Calculated properties

compound  symmetry  theory  result
PbNa₂O₃  C2/m  r2SCAN  G 48.7 GPa; Young's modulus 121 GPa
MnCr4VS8  P2/m  r2SCAN  E_f -1.11 eV/atom
DyRhPt6  Fm-3m  r2SCAN  volume 16.0 Å³ per atom
CsIF  R-3m  r²SCAN+rVV10  total magnetic moment per atom 0.00 μB per atom
PbCd₃K₂Sb₄  Cm  r2SCAN  E_f -0.32 eV/atom
OsFeSr₂O₆  I4/m  r²SCAN, by a search for non-collinear orders  net magnetic moment (non-collinear calculation) 0.00 μB per formula unit
Cu3Mg(OH)6Cl2  P-3m1  r²SCAN+rVV10  D_calc 3.39 g/cm^3; formation energy with respect to competing phases -21 meV per atom; atomisation energy per atom 3.90 eV/atom
Co2Mn3F10  C2/m  r²SCAN+U  volume 12.5 Å³ per atom